Calculated properties

gas-phase dissociation BCl2(OPh) → BCl2 + OPh by CCSD(T)//ωB97X-D3(BJ) (remark: not checked against measurements) => BDE at 0 K 5.00 eV
amorphous phase of In-Ga-Zn-O with 2:1:1 cation stoichiometry, In atom (bonded to 5 O; 3.90 Å from the defect) at an O vacancy with one H 2.1 Å away (charge -1; as H on metal; the missing O was bonded to 2 Ga and 1 Zn; the metals nearest to the vacant site are Ga at 1.6 Å, Zn at 1.9 Å, Ga at 1.9 Å, Ga at 2.7 Å and Zn at 3.4 Å) by LAK on r2SCAN geometries (remark: such values missed their lab check, which had only other elements; a learned potential made the glass; it may ionize in a larger cell; metals trap two of the electrons, and in HSE06 such forms are almost never as stable as charge +1) => ¹¹⁵In quadrupole coupling C_Q (eQV_zz/h) -164 MHz